Calculated properties

LDA (VWN) run on SnSeTe (P-3m1) finished: density of states within about 0.2 eV of the Fermi energy = 0.674 states/eV per atom
r2SCAN run on Sr2CaTe3 (P-3m1) finished: conduction-band effective mass = 0.36 m_e
PBEsol on HSE06 bands with spin–orbit coupling run on BeZnS2 (beryllium zinc sulfide) (#115), +3% (001) biaxial strain (remark: doubtful) finished: electron mobility averaged over all directions at 300 K = 93.25 cm² V⁻¹ s⁻¹, electron mobility μn (avg. in strained plane, T = 300 K) = 116.5 cm² V⁻¹ s⁻¹, μe,⊥(300 K) along the strain-plane normal = 46.70 cm² V⁻¹ s⁻¹, μp at 300 K (isotropic average) = 51.26 cm² V⁻¹ s⁻¹, 300 K average hole mobility in the plane of the applied strain = 52.46 cm² V⁻¹ s⁻¹, hole drift mobility perpendicular to the plane of strain (T = 300 K) = 48.88 cm² V⁻¹ s⁻¹
LDA run on CsAsN2 (Fd-3m) finished: Hill shear modulus = 74.77 GPa, Young's modulus (Voigt–Reuss–Hill average) = 188.1 GPa, stiffness matrix element C11 = 182.2 GPa, stiffness matrix element C12 = 103.0 GPa, stiffness matrix element C44 = 114.3 GPa